crystal  system  functional  remark  molecular adsorption energy (negative if bound) [eV]
amorphous Si$_3$N$_4$ with surface densities of 4.3 NH$_2$ and 4.3 NH per nm²  tetrakis(dimethylamido)hafnium adsorbed on a full inhibitor layer of 2,2,6,6-tetramethyl-3,5-heptanedione (enol) (bound by Hthd + NH2* → C11H19O2* + NH3; 1.7 per nm²), less one molecule per cell,, 1.16 nm² cell  optB88-vdW//r²SCAN+rVV10  not checked against measurements; one patch of a glass that a learned potential made; the reference layer relaxed to a lower form; the slab has a lower form  -1.36
Ru(0001) (clean surface)  bis(ethylcyclopentadienyl)ruthenium adsorbed on a full inhibitor layer of ethanethiol (bound by EtSH → C2H5S* + ½ H2; 6.3 per nm²), less one molecule per cell,, 1.57 nm² cell  optB88-vdW//r²SCAN+rVV10  not checked against measurements  -0.78
amorphous SiO$_2$ with 4.1 OH per 100 Å² of surface  (cyclopentadienyl)indium adsorbed, 1.45 nm² cell  HSE06-D3(BJ)//r²SCAN+rVV10  not checked against measurements; one patch of a glass that a learned potential made; the reference surface relaxed to a lower form; the slab has a lower form  -0.94
W(110) (clean surface)  (dimethylamino)trimethylsilane adsorbed, 1.13 nm² cell  optB88-vdW//r²SCAN+rVV10  not checked against measurements  -1.14
amorphous Al$_2$O$_3$ with 7.2 OH per 100 Å² of surface  trimethylaluminium adsorbed on a full inhibitor layer of (dimethylamino)trimethylsilane (bound by SiMe3(NMe2) + H* → SiC3H9* + C2H7N; 2.7 per nm²), less one molecule per cell,, 1.11 nm² cell  rev-vdW-DF2//r²SCAN+rVV10  not checked against measurements; one patch of a glass that a learned potential made; the slab has a lower form  -1.58
bare TiN(100)  MoCl5 adsorbed on a full inhibitor layer of hexanethiol (bound by HexSH → C6H13S* + ½ H2; 5.6 per nm²), less one molecule per cell,, 1.78 nm² cell  optB88-vdW//r²SCAN+rVV10  not checked against measurements; the adsorbed precursor is ionized, so this holds only at about one per cell  -1.25
Mo(110) (clean surface)  bis(cyclopentadienyl)dihydridomolybdenum adsorbed on a full inhibitor layer of acetylacetone (enol) (bound by Hacac → C5H7O2* + ½ H2; 3.3 per nm²), less one molecule per cell,, 1.54 nm² cell  optB88-vdW//r²SCAN+rVV10  not checked against measurements  -0.93
Cu(111) (clean surface)  (cyclopentadienyl)tris(dimethylamido)hafnium adsorbed on a full inhibitor layer of benzotriazole (bound by benzotriazole → C6H4N3* + ½ H2; 4.7 per nm²), 1.48 nm² cell  rev-vdW-DF2//r²SCAN+rVV10  not checked against measurements  -0.56